[HSE06 (partly with r²SCAN force constants) + T-matrix and Boltzmann transport] zincblende boron phosphide, arsenic at an interstitial site, charge -1, no free-carrier scattering (remark: the same calculation in r2SCAN missed its lab check on dopants that give free carriers; from a small supercell, whose images affect the defect strongly): n_defect for a 10% reduction in κ_L at 300 K = 9.2e+17 cm⁻³, n_defect for a 50% reduction in κ_L at 300 K = 1.9e+19 cm⁻³
[PBEsol on r²SCAN geometries] zirconium (Zr) (space group P63/mmc), inclusion of four cubically stacked layers on (0001), both faces together (remark: not checked against measurements): fault energy per unit area = 337 mJ/m²